Calculated properties

rocksalt-structured GaN with 25% of its cation sites taken by Ca and 25% by Hf, unstressed, disorder represented by a single Ga24Ca12Hf12N48 quasirandom cell by r²SCAN (remark: not checked against measurements) -> unit-cell dimension a 4.565 Å
w-GaN:In with In at 8.33% of cation sites, (0001) thin film under -1% biaxial strain, one quasirandom Ga44In4N48 supercell by LDA (remark: not checked against measurements) -> unit-cell dimension a 3.150 Å, unit-cell parameter c 5.210 Å